Computed values

[r²SCAN+rVV10] FeNiP (P-62m), under +5.4% shear between [11-20] and [0001]: magnetic moment per atom = 0.7 μB/atom
[PET-OMat-S (machine-learned potential)] Ta3W6NbMo2 (Immm): formation energy from the elements = -0.1 eV/atom
[DFT-r2SCAN] CsInBr2 (R-3m), +1.5% biaxial strain in the (0001) plane: unit-cell parameter a = 5.029 Å, cell length c = 23.35 Å, crystallographic density D_x = 3.969 g/cm^3, nearest-neighbor distance averaged over all atoms = 3.441 Å, shortest center-to-vertex distance in the In coordination polyhedron = 3.381 Å, longest In–neighbour distance in the first coordination sphere = 3.381 Å
[DFT-r2SCAN] Ca2Zn2O2SeTe (P3m1): lowest optical-branch frequency at the BZ center (negative for an imaginary mode) = 48.55 cm-1, κ_l,avg (300 K) = 4.279 W/mK, lattice contribution to the thermal conductivity normal to the c axis at 300 K = 5.131 W/mK, average κ_L at 300 K (isotopically pure) = 4.372 W/mK
[MACE-MPA-0 (machine-learned potential)] Ca4Mg4SnGe3 (I4mm): formation energy from the elements = -0.5 eV/atom
[rVV10+U] Cu2AlBSe4 (I-4): computed minimum direct energy gap = 1.369 eV
[MACE-MPA-0 (machine-learned potential)] Hf3MoCN3 (Pm-3m): G_VRH = 142.7 GPa, VRH-averaged elastic modulus E = 367.1 GPa, elastic constant C11 = 561.3 GPa, elastic constant C12 = 148.0 GPa, elastic constant C44 = 111.0 GPa, VRH Poisson's ratio = 0.286
[DFT-PBEsol] ZrTi2NbN4 (P4/mmm): bulk modulus B_0 = 292 GPa
[LDA+U] AgCuAl2O4 (P-6m2): bulk modulus B_0 = 188 GPa
[DFT-r2SCAN] boron antimonide (BSb) (P4_2/mnm): mean atomic volume = 19 Å3/atom
[DFT-r2SCAN] Rb3AuBr2 (Immm): computed minimum direct energy gap = 3.732 eV
[DFT-r2SCAN] LiRh2Al (Fm-3m): DOS within ~0.2 eV of E_F = 0.581 states/eV per atom, average v_F = 6.320 10⁵ m/s
[DFT-PBEsol] Ga5P2Sb3 (R3m): lowest optical-branch frequency at the BZ center (negative for an imaginary mode) = 35.32 cm-1, κ_l,avg (300 K) = 14.96 W/mK, lattice contribution to the thermal conductivity normal to the c axis at 300 K = 16.82 W/mK, average κ_L at 300 K (isotopically pure) = 15.25 W/mK
[MACE-MPA-0 (machine-learned potential)] Pt4Ag6LiAu (I4/mmm): elastic constant C44 = 50.63 GPa, VRH Poisson's ratio = 0.341, longitudinal sound velocity v_l (polycrystalline) = 3.494 km s⁻¹, S-wave velocity of the polycrystalline material = 1.716 km s⁻¹, Θ_D (elastic) = 224.4 K
[DFT-r2SCAN] InAl2P3 (P3m1): unit-cell parameter a = 3.967 Å, cell length c = 9.741 Å, crystallographic density D_x = 3.273 g/cm^3, nearest-neighbor distance averaged over all atoms = 2.391 Å, shortest center-to-vertex distance in the P coordination polyhedron = 2.351 Å, longest P–neighbour distance in the first coordination sphere = 2.553 Å
[vdW-DF3-opt2] In4AsPSb2 (Cm): mean atomic volume = 31 Å3/atom